When breakdown of CH2C already adsorbed on ruthenium (0001) into CH2* and adsorbed C is calculated with rev-vdW-DF2 (remark: this method missed its lab check), the ETS − EIS, with the adsorbed reactant as initial state is 1.47 eV.